DFT results

1. amorphous SiO2 with 4.1 OH per nm², band of the O-H stretch of hydrogen-bonded OH bonded to Si (one mode per cell) at the reacting site before the step O-H* + (O)2HfCl2* → (O)3HfCl* + HCl (earlier: HfCl4 binds at O-H and loses Cl as HCl, then the grafted group loses Cl as HCl to another O-H), 1.5 nm² cell: rev-vdW-DF2 (remark: not checked against measurements; one small patch, and a learned potential made the glass) integrated IR absorption intensity per cell, polarised along the surface normal 150 km/mol